r²SCAN gives gugiaite (Ca₂BeSi₂O₇) an elastic shear modulus of 67 GPa and a Young's modulus of 168 GPa.
r2SCAN+rVV10 predicts that BaLaCuTe₃ [No. 62] has a donor level depth EC − ED (hydrogenic model) of 48.1 meV, a hydrogenic donor radius of 10.5 Å and an effective static dielectric constant seen by a point charge of 14.4.
r²SCAN predicts that a neutral vacancy on the carbon sublattice in ordered Hf₀.₈Ti₀.₂C [No. 87] has a vacancy-induced Δμ_tot of 0.00 Bohr magnetons.
r²SCAN gives the (01-3) face of Ti₁₃O₂₂ [No. 2] (slab: large) an adsorption energy E_ads of H at the r2SCAN level of -0.537 eV.
r2SCAN+U, scaled to measurement gives Mg3O(OH)4 [P-3m1] an Eem(Mn²⁺) from r²SCAN+U of 1.64 eV.
r²SCAN gives AgMg2InSe4 [Pmn21] a V/N of 27.1 Å3/atom.
HSE gives Sb4O5Br2 [P21/c] a calculated Eg (direct) of 3.65 eV.
r2SCAN+rVV10 predicts that ordered Cr₂Ta₁.₈₇₅Nb₀.₁₂₅O₁₁ [No. 160] has a formation energy of -2.37 eV/atom.
BEEF-vdW, on RPBE's structures gives the (0001) face of Sr₂Rh₃Zn [No. 166] a BEEF-vdW adsorption energy of CO of -3.25 eV.
r2SCAN+rVV10 predicts that La₂MgSb₄ [No. 115] has a formation energy of -0.99 eV/atom.
PBE0 predicts that Ba₈Sr₂₃RhO₃₂ [No. 47] has a formation energy of -2.61 eV/atom.
r²SCAN predicts that LaPt₂Be₂ [No. 139] (without spin polarization) has a mass per unit volume of 10.84 g/cc, a cohesive energy per atom of 5.43 eV/atom and a N(EF) of 0.447 per eV per atom.
r²SCAN gives Ba3PdZn2 [Pnma] an elastic shear modulus of 5 GPa and a Young's modulus of 15 GPa.
r²SCAN predicts that ZrB₁₂ [No. 225] has a magnetic moment per atom of 0.00 Bohr magnetons per atom.
r²SCAN gives chlorine at an interstitial site in HfZr₃N [No. 31] a Cl–host binding energy for a single guest atom of 1.49 eV, a relaxation volume of one Cl interstitial of 15.3 Å³ and a ΔM_tot of the cell on adding one Cl atom of 0.00 Bohr magnetons.
r2SCAN+rVV10 gives CaBi₃O₆ [No. 15] a V/N of 16.2 Å3/atom.